Formula; Space group; System; Method; VBM depth below vacuum [eV]
Cu2MgSiTe3S(11-1) slab; Cm; outermost layer a half layer of Mg, subsurface Te, from the bulk band edges; r²SCAN+rVV10; 4.9
K3NbS4(011) slab; Pnma; outermost layer S, subsurface KS, from the bulk band edges; r²SCAN+rVV10; 5.6
Cs2RbFe(CN)6(10-1) slab; P21/c; outermost layer N, subsurface C, N and N, from the bulk band edges; HSE06; 8.0
BaZn2Si2O7(110) slab; Cmcm; outermost layer 2 O, subsurface Si, from the bulk band edges; r²SCAN; 7.1
SrAl4O7(210) slab; Pmn21; outermost layer O, subsurface Al, from the bulk band edges; r²SCAN; 9.1
BaSr2V2O8(0001) slab; R-3m; outermost layer Sr, subsurface 3 O, from the bulk band edges; r²SCAN; 5.1
Sr2CaMoO6; Pmmn; (100) surface, ending in half a plane of O over O, Sr2CaMoO2, O and 2 O, from the bulk band edges; r²SCAN; 5.9
ordered In0.2Al0.8Sb(010) slab; Imm2; outermost layer AlSb, subsurface AlSb and InSb, from the bulk band edges; r²SCAN+rVV10; 4.9